Simulation summary

Formula	Symmetry	System	Method	Remark	Result
ZrN	Fm-3m	isolated [110] nanowire with a diameter of 0.43 nm, made, 4 atoms per unit cell, composition Zr2N2, T = 300 K, transport along the wire axis	RPBE on rescaled r2SCAN geometries	not checked against measurements	ballistic conductance G with a rigid -0.2 eV shift of the Fermi level 0.836 G₀; ballistic conductance G with a rigid -0.1 eV shift of the Fermi level 0.0963 G₀; ballistic conductance G with a rigid +0.1 eV shift of the Fermi level 0.0474 G₀; ballistic conductance G with a rigid +0.2 eV shift of the Fermi level 0.959 G₀
MoP	P-6m2	isolated [2-1-10] nanowire with a diameter of 1.21 nm, made, 26 atoms per unit cell, composition Mo13P13, T = 300 K, transport along the wire axis	DFT-r2SCAN	not checked against measurements; magnetic here, unlike the bulk, perhaps spuriously; functionals differ widely on its moments; the k-mesh may miscount a channel	ballistic conductance G with a rigid -0.2 eV shift of the Fermi level 6.05 G₀; ballistic conductance G with a rigid -0.1 eV shift of the Fermi level 5.63 G₀; ballistic conductance G with a rigid +0.1 eV shift of the Fermi level 6.60 G₀; ballistic conductance G with a rigid +0.2 eV shift of the Fermi level 6.96 G₀
Ag	Fm-3m	isolated [110] nanowire with a diameter of 1.32 nm, made, temperature 300 K, axial current flow, 23 atoms in the 1D unit cell	PBEsol on rescaled r2SCAN geometries	not checked against measurements	ballistic conductance G with a rigid -0.2 eV shift of the Fermi level 16.8 G₀; ballistic conductance G with a rigid -0.1 eV shift of the Fermi level 16.1 G₀; ballistic conductance G with a rigid +0.1 eV shift of the Fermi level 16.1 G₀; ballistic conductance G with a rigid +0.2 eV shift of the Fermi level 15.9 G₀
Mo	Im-3m	isolated [111] nanowire with a diameter of 1.18 nm, made, temperature 300 K, axial current flow, 19 atoms in the 1D unit cell	PBEsol on rescaled r2SCAN geometries	not checked against measurements	ballistic conductance 19.5 G₀; G_ballistic/A 1.40 ×10¹⁵ S/m²; specific ballistic conductance (G/A) divided by its bulk value 1.09; (σ/τ)/(σ/τ)_bulk at equal constant τ 0.717
RuAl	Pm-3m	isolated [111] nanowire with a diameter of 1.33 nm, made, 54 atoms per unit cell, composition Al27Ru27, T = 300 K, transport along the wire axis	DFT-r2SCAN	not checked against measurements; magnetic here, unlike the bulk, perhaps spuriously; functionals differ widely on its moments; the k-mesh may miscount a channel	ballistic conductance G with a rigid -0.2 eV shift of the Fermi level 8.42 G₀; ballistic conductance G with a rigid -0.1 eV shift of the Fermi level 10.6 G₀; ballistic conductance G with a rigid +0.1 eV shift of the Fermi level 8.45 G₀; ballistic conductance G with a rigid +0.2 eV shift of the Fermi level 9.72 G₀
Nb	Im-3m	isolated [110] nanowire with a diameter of 1.09 nm, made, temperature 300 K, axial current flow, 24 atoms in the 1D unit cell	PBEsol + non-self-consistent spin-orbit coupling on rescaled r2SCAN geometries	not checked against measurements; functionals differ widely on its moments; the k-mesh may miscount a channel	ballistic conductance 9.98 G₀; G_ballistic/A 0.845 ×10¹⁵ S/m²; specific ballistic conductance (G/A) divided by its bulk value 0.442; (σ/τ)/(σ/τ)_bulk at equal constant τ 0.265
TiN	Fm-3m	isolated [110] nanowire with a diameter of 0.49 nm, made, 6 atoms per unit cell, composition Ti3N3, T = 300 K, transport along the wire axis	PBEsol on rescaled r2SCAN geometries	not checked against measurements; very sensitive to the Fermi level	ballistic conductance 1.22 G₀; G_ballistic/A 0.505 ×10¹⁵ S/m²; specific ballistic conductance (G/A) divided by its bulk value 0.398; (σ/τ)/(σ/τ)_bulk at equal constant τ 0.165; G↑/(G↑ + G↓) in the ballistic limit (↑ = majority spin) 50 %
Al	Fm-3m	isolated [110] nanowire with a diameter of 1.47 nm, made, temperature 300 K, axial current flow, 30 atoms in the 1D unit cell	RPBE on rescaled r2SCAN geometries	not checked against measurements	ballistic conductance 22.7 G₀; G_ballistic/A 1.01 ×10¹⁵ S/m²; specific ballistic conductance (G/A) divided by its bulk value 0.697; (σ/τ)/(σ/τ)_bulk at equal constant τ 0.552